According to r2SCAN+rVV10, WMoTe2Se2 (space group P3m1) (remark: without LO-TO splitting) has a top zone-centre optical mode of 324 cm^-1.